* Mo(110) slab with a p(2×1) array of O adatoms in threefold-coordinated hollows (½ monolayer), surface Mo atom (bonded to O and 10 Mo, and to N of the adsorbate; 1.0 Å below the adsorbate-free surface's top heavy atom) beside reacted Hf(NEt2)4 (split into C12H30HfN3 (on O) and C4H10N (on Mo)), adsorbate coverage of 0.55 per nm²: r²SCAN+rVV10 (remark: other products may be lower) interatomic distance between bonded Mo and O atoms 2.07 Å, shortest Mo–Mo bond length 2.56 Å, largest bond length d(Mo–Mo) 3.23 Å, molybdenum–nitrogen bond distance to the adsorbate 2.15 Å
* aqueous reaction Zr(OSiH3)2(OH)-OSiH3 + H3PO4 (Zr–O cleavage, Zr silicate cluster model), 3 additional explicit water molecules, 1 M etchant, pathway in which the metal first binds the incoming group: PBE0-D3(BJ)/SMD//B3LYP-D4 (remark: this method missed its lab check; the metal has fewer neighbors than in many solids, so may react far more easily than its film; the metal may hold too few waters; ωB97M-V's barriers on metals are below measured ones; forms with a further bridge, which can be much lower, were left out) largest free energy barrier at 25 °C measured from the reactants or any preceding minimum 59.3 kJ/mol, decadic logarithm of the Eyring–Polanyi rate per bond in s⁻¹ at 25 °C with etchant at 1 mol dm⁻³ 2.4
* Co (cobalt metal) (P63/mmc, No. 194), (0 1 -1 10) facet, miscut from (0001), without reconstruction: r²SCAN+rVV10 on rescaled PBEsol geometries (remark: not checked against measurements) γ_surf 2.77 J/m²
* hydroxylated α-Al2O3(0001) with 15.3 bridging OH per nm², reaction O-ZrCl3* + H2O → O-ZrCl2(OH)* + HCl (co-reactant's ligand exchange; following O-H* + ZrCl4 → O-ZrCl3* + HCl; the grafted Zr is bonded to one O and two OH of the surface), lateral cell size 1.37 nm²: HSE06-D3(BJ)//r²SCAN+rVV10 (remark: r2SCAN+rVV10 missed its lab check on barriers) Ea (from the adsorbed state) 0.79 eV, ΔE‡ relative to separated reactants 0.05 eV, transition-state energy relative to the adsorbed products 0.15 eV, maximum rise in energy from any state to a later one on the full reaction and desorption profile 1.22 eV
* Ga-Zn-O in the amorphous phase (Ga:Zn at. ratio 1:2), O atom (of a hydroxyl; neighbours Ga at 1.89 Å (which has 4 O), Zn at 2.03 Å (4 O); H at 0.969 Å; 0.97 Å from the defect) at interstitial H (charge -1; as a hydroxyl; nearest metals Ga at 2.5 Å, Zn at 2.6 Å, Ga at 2.7 Å, Zn at 2.7 Å and Zn at 2.7 Å): HSE06 on r²SCAN geometries (remark: such values missed their lab check; a learned potential made the glass; metals trap two of the electrons, and in HSE06 such forms are almost never as stable as charge +1; the sign means little, as η is near 1) NQCC C_Q for ¹⁷O -6.61 MHz, electric field gradient asymmetry parameter 0.94
* substrate-free HfO2 film with a thickness of 6 cation layers, cut parallel to the (100) plane of the polar Pca21 crystal, P ∥ c, bare 1×2 slab cell, 1 Y-for-Hf substitution(s) and 1 H interstitial(s) per 51 Å², dopants in the top cation layer: r²SCAN on r²SCAN+rVV10 geometries (remark: the same calculation in r2SCAN+rVV10 missed its lab check; the doped film is only metastable; the doped film is only metastable with the dopants in the middle) energy change on moving Y from the middle of the film to this layer (negative if favorable) -1.762 eV per Y
* HfZrO4 (Pc), Ta on Hf's site next to interstitial H, polar orthorhombic phase, Hf and Zr in alternate (001) planes, charge +1, spin 1/2, about C1 symmetry, nucleus: O with 1 Hf at 2.12 Å, 2 Zr at 2.15 to 2.23 Å and 1 Ta at 2.22 Å, 2.22 Å from the atom with the most spin: DD-PBE0 on HSE06 geometries (remark: this charge is never the stable one) ¹⁷O A_iso 0.19 MHz, anisotropic ¹⁷O hyperfine coupling constant b (A∥ = a + 2b) -3.65 MHz, ¹⁷O quadrupole coupling constant 0.76 MHz, spin-up minus spin-down electron count in the atom's Voronoi cell 0.036 electrons
* solid Dy(thd)3(bipy), crystalline molecular solid, P-1 symmetry, primitive-cell Z = 2: r²SCAN-D4//rev-vdW-DF2 (remark: the same calculation in rev-vdW-DF2 missed its lab check on differences between like compounds; melting and decomposition are ignored; this method overstates metal-organics' vapor pressures, on average over tenfold) log10(p_vap/Pa) at 25 °C -8.1, log10(p_vap/Pa) at 175 °C 2.2, log10(p_vap/Pa) at 225 °C 4.2, log10(p_vap/Pa) at 275 °C 5.9, temperature for a sublimation pressure of 1 Torr 446 K
* 4H-carborundum, missing C atom neighboring Si-site vanadium, 4H polytype, charge -2, spin 1/2, on the hexagonal site of C and the quasi-cubic site of Si, about Cs symmetry, nucleus: Si with 4 C at 1.85 to 1.90 Å, 2.99 Å from the atom with the most spin, mean of 2 alike: hybrid DFT (HSE06) (remark: the isotropic part lacks core polarization) ²⁹Si A-tensor principal component of least magnitude -20.1 MHz, intermediate-magnitude principal value of the ²⁹Si hyperfine tensor -20.6 MHz, ²⁹Si A-tensor eigenvalue of greatest magnitude -23.1 MHz
* gas-phase adduct of Ti(CH3O)Cl3 with CH3OH preceding protonolysis to Ti(CH3O)2Cl2 and HCl, S = 0: r²SCAN-D4//ωB97X-D3(BJ) (remark: not checked against measurements) H_rel (298 K, separated reactants as zero) -53.0 kJ/mol
* Na-Y co-doped wurtzite ZnO with 16.7% Na and 16.7% Y on the cation sites, unstressed, disorder represented by a single Zn32Na8Y8O48 quasirandom cell: DFT (LDA) (remark: not checked against measurements) low-frequency dielectric constant for E ⊥ c, clamped cell 11.73, κ33 (static, fixed strain) 13.17
* adlayer of NiCp on Al-terminated Ni2Al3(10-11), lateral cell area: 1.93 nm²: RPBE//rev-vdW-DF2 (remark: not checked against measurements) adsorbate formation energy averaged over the layer, 0.5 nm⁻², with chemical potentials set by Ni(s), CH4(g) and H2(g) 4.66 eV, adsorbate formation energy averaged over the layer, 1.0 nm⁻², with chemical potentials set by Ni(s), CH4(g) and H2(g) 4.67 eV, adsorbate formation energy averaged over the layer, 1.6 nm⁻², with chemical potentials set by Ni(s), CH4(g) and H2(g) 4.69 eV, adsorbate formation energy averaged over the layer, 2.1 nm⁻², with chemical potentials set by Ni(s), CH4(g) and H2(g) 4.70 eV, adsorbate formation energy averaged over the layer, 2.6 nm⁻², with chemical potentials set by Ni(s), CH4(g) and H2(g) 4.99 eV, adsorbate formation energy averaged over the layer, 3.1 nm⁻², with chemical potentials set by Ni(s), CH4(g) and H2(g) 5.28 eV